r2SCAN predicts that a substitutional In impurity at the Si site (In_Si) in Na4MgSi2Se6 (C2) (substituted fraction x = 1/4) has a net μ_spin per cell of 1 Bohr magnetons and a maximum atom-resolved spin moment of 0.118 Bohr magnetons. PBEsol gives a neutral missing I atom (V_I) in Na2HSI (P21/m) (40-atom host supercell) (remark: doubtful: the moment doesn't fit the electron count, so bands are partly filled on this k-mesh) a net μ_spin per cell of 0.889 Bohr magnetons and a maximum atom-resolved spin moment of 0.014 Bohr magnetons. r²SCAN+D3(BJ) gives Bi substituting for Se (next to 3 Ba, 1 Ca and 2 Sn) in Ba2CaSnSe4 (P2/m) (1 in 16) a net μ_spin per cell of 1 Bohr magnetons and a maximum atom-resolved spin moment of 0.239 Bohr magnetons. PBEsol predicts that a substitutional Ti impurity at the Sc site (Ti_Sc) in RbScO2 (I-42d) (substituted fraction x = 1/8) (remark: doubtful) has a net μ_spin per cell of 0.185 Bohr magnetons and a maximum atom-resolved spin moment of 0.136 Bohr magnetons. PBEsol gives a neutral missing Mg atom (V_Mg) in Sr2MgS3 (P-3m1) (24-atom host supercell) (remark: doubtful: the moment doesn't fit the electron count, so bands are partly filled on this k-mesh) a net μ_spin per cell of 0.994 Bohr magnetons and a maximum atom-resolved spin moment of 0.120 Bohr magnetons. vdW-DF2 gives a substitutional Ru impurity at the S site (Ru_S) (site 2 of 3) in HfS3 (P21/m) (8.33% Ru substitution) a net μ_spin per cell of 2 Bohr magnetons and a maximum atom-resolved spin moment of 1.300 Bohr magnetons. LDA predicts that a substitutional Ir impurity at the Te site (Ir_Te) in beta-TeO3 (substituted fraction x = 1/8) has a net μ_spin per cell of 2.996 Bohr magnetons and a maximum atom-resolved spin moment of 1.218 Bohr magnetons. r2SCAN gives a neutral missing Ga atom (V_Ga) in NaGaAs (C2/m) (36-atom host supercell) (remark: doubtful) a net μ_spin per cell of 0.500 Bohr magnetons and a maximum atom-resolved spin moment of 0.101 Bohr magnetons. r²SCAN+D3(BJ)-ATM gives a neutral missing Lu atom (V_Lu) (site 4 of 4) in Sr3Lu4O9 (R3) (32-atom host supercell) a net μ_spin per cell of 3 Bohr magnetons and a maximum atom-resolved spin moment of 0.455 Bohr magnetons. HSEsol predicts that a neutral missing Rb atom (Va_Rb) in RbVSe2 (Fddd) (32-atom host supercell) (remark: doubtful: the run may have ended in a false, metastable or unconverged electronic or spin state) has a net μ_spin per cell of 7 Bohr magnetons and a maximum atom-resolved spin moment of 1.884 Bohr magnetons. PBEsol predicts that a neutral P vacancy (next to 1 Ga and 3 In) in InGa3P2As2 (P3m1) (32-atom cell) (remark: doubtful) has a net μ_spin per cell of 0.453 Bohr magnetons and a maximum atom-resolved spin moment of 0.047 Bohr magnetons. PBEsol predicts that a substitutional Mg impurity at the Pb site (Mg_Pb) in Sc3BPb (R-3m) (substituted fraction x = 1/7) (remark: doubtful) has a net μ_spin per cell of 0.443 Bohr magnetons and a maximum atom-resolved spin moment of 0.016 Bohr magnetons. PBEsol gives a substitutional Fe impurity at the Zn site (Fe_Zn) in stannite Cu2ZnSnS4 (substituted fraction x = 1/4) a net μ_spin per cell of 3.999 Bohr magnetons and a maximum atom-resolved spin moment of 2.932 Bohr magnetons. vdW-DF2 predicts that Hf substituting for Sc in ScVO4 (C2/c) (1 in 4) has a net μ_spin per cell of 1 Bohr magnetons and a maximum atom-resolved spin moment of 0.372 Bohr magnetons. PBEsol predicts that a neutral missing Se atom (V_Se) in Na2FeSe2 (Ibam) (30-atom host supercell) (remark: not the ground state) has a net μ_spin per cell of 22 Bohr magnetons and a maximum atom-resolved spin moment of 3.165 Bohr magnetons. LDA gives a neutral Mg vacancy in MgCdZnSe3 (P3m1) (54-atom cell) (remark: doubtful: the moment doesn't fit the electron count, so bands are partly filled on this k-mesh) a net μ_spin per cell of 1.49 Bohr magnetons and a maximum atom-resolved spin moment of 0.388 Bohr magnetons. PBEsol gives a substitutional Ru impurity at the Co site (Ru_Co) (4-fold site) in YCo2P2 (P4/nmm) (substituted fraction x = 1/16) (remark: doubtful) a net μ_spin per cell of 1.28 Bohr magnetons. mBEEF gives a neutral missing C atom (V_C) in MgMnC2O6 (R-3) (40-atom host supercell) a net μ_spin per cell of 16 Bohr magnetons and a maximum atom-resolved spin moment of 4.496 Bohr magnetons. HSE12s predicts that S substituting for Ni (site 1 of 2) in CaNi4O8 (R-3m) (1 in 8) has a net μ_spin per cell of 6 Bohr magnetons and a maximum atom-resolved spin moment of 1.784 Bohr magnetons. r²SCAN+rVV10 gives a substitutional Cr impurity at the Si site (Cr_Si) in orthorhombic BeSiN2 (Pna21) (substituted fraction x = 1/8) a net μ_spin per cell of 2 Bohr magnetons and a maximum atom-resolved spin moment of 1.680 Bohr magnetons. LMBJ gives a substitutional As impurity at the S site (As_S) in MgS (P42/mnm) (substituted fraction x = 1/16) a net μ_spin per cell of 1 Bohr magnetons and a maximum atom-resolved spin moment of 0.376 Bohr magnetons. r²SCAN+D3(BJ) gives the neutral Al self-interstitial (Al_i) in InAlS3 (C2/m) (30-atom host supercell) a net μ_spin per cell of 1 Bohr magnetons and a maximum atom-resolved spin moment of 0.114 Bohr magnetons. vdW-DF2 predicts that a substitutional Ni impurity at the Pb site (Ni_Pb) in galena (PbS) (Fm-3m) (substituted fraction x = 1/16) has a net μ_spin per cell of 2 Bohr magnetons and a maximum atom-resolved spin moment of 1.215 Bohr magnetons. LDA gives a neutral Au vacancy (site 1 of 2) in AuAsS4 (P-1) (36-atom cell) a net μ_spin per cell of 0.999 Bohr magnetons and a maximum atom-resolved spin moment of 0.207 Bohr magnetons.